Simulation summary

formula	method	remark	log10 of the forward rate constant in s⁻¹ (200 °C, per site at unit coverages)	log10 of the forward rate constant in s⁻¹ (300 °C, per site at unit coverages)	log10 of the forward rate constant in s⁻¹ (400 °C, per site at unit coverages)	log10 of the backward rate constant in s⁻¹ (300 °C, per site at unit coverages)
Rh(100) surface reaction step Al(CH3)2(s) + RhCl(CO)2(s) → Al(CH3)2Cl(s) + Rh(CO)2(s), with (s) denoting an adsorbed surface species	harmonic transition-state theory on r²SCAN+rVV10//rev-vdW-DF2	the same calculation in rev-vdW-DF2 missed its lab check on barriers	7.5	8.2	8.7	6.5